Simulation summary

1. calcium zinc phosphide (CaZn$_2$P$_2$) (P$\bar{3}$m1, trigonal): GW (G₀W₀@PBEsol) calculated band gap 1.54 eV
2. PtNiGeSi (Pmn2$_1$, orthorhombic), uniaxial strain ∥ [001]: -0.8%: CHGNet 0.3.0 (machine-learned potential) volume 14.6 Å³/atom
3. MgMnSeTe (Pm, monoclinic), uniaxial strain ∥ [001]: +2%: HSE06 calculated smallest direct gap 1.026 eV, largest spin moment on one atom 4.461 μB
4. MoSSe (P6$_3$mc, hexagonal), +1.6% isotropic strain within the (0001) plane: PBE+D3(BJ) energy relative to the unstrained cell 6.726 meV/atom, mean in-plane stress, positive in tension 3.782 GPa